compound, symmetry, functional, RPBE ΔE_ads(*O) [eV]
(101)-oriented W2Mo3Si3 surface, I4/m, RPBE, -1.27